DFT results

In3P2As (I-4m2, no. 119) by GFN1-xTB (tight binding) → energy relative to the C222 order 3.855 meV/atom
GaAl2P3 (I-4m2, no. 119) by r²SCAN+D3(BJ) (remark: doubtful: it includes the strain energy of another functional's geometry) → energy relative to the C222 order -0.536 meV/atom